With rev-vdW-DF2//r2SCAN+rVV10, we obtain for the etch step (*Si)2SiCl2 → the surface without it + SiCl2(g) (SiCl2 leaving; once the site has reacted with 1 HCl) on Si(100)-(2×1), with one Cl on each dimer atom (1.18 nm² cell) (remark: r2SCAN+rVV10 missed its lab check on barriers; includes the strain of a crowded layer) a kinetic barrier of 2.01 eV, a reverse reaction barrier with the products still adsorbed of 0.18 eV and an overall barrier height with desorption, max(Ej − Ei) for state j after state i of 2.36 eV.
With RPBE//r2SCAN+rVV10, we obtain for the reaction O-SiH2I* + O3 → O-SiHI(OOOH)* (oxidant's insertion; following O-H* + SiH2I2 → O-SiH2I* + HI; the grafted Si is bonded to one O of the surface) on SiO2(101) surface (α-cristobalite) bearing 4.9 OH/nm² as single silanols (1.63 nm² simulation cell) (remark: not checked against measurements; one determinant describes ozone poorly) an activation energy from the adsorbed state of 0.26 eV, a ΔETS with reactants at infinite separation as reference of 0.32 eV, a reverse barrier of 3.24 eV and an effective energy barrier (largest climb from any state to any later state on the path) of 0.32 eV.